r2SCAN+rVV10 run on CaGaBi2 (space group #129) finished: L* (CIELAB colour) = 84, CIELAB a* (+ red, − green) = -1, CIELAB b* (+ yellow, − blue) = 0.00, C*_ab = 1
DFT (r2SCAN) run on La5AuAl19 (space group #107) finished: L* (CIELAB colour) = 81, CIELAB a* (+ red, − green) = 3, CIELAB b* (+ yellow, − blue) = -2, C*_ab = 3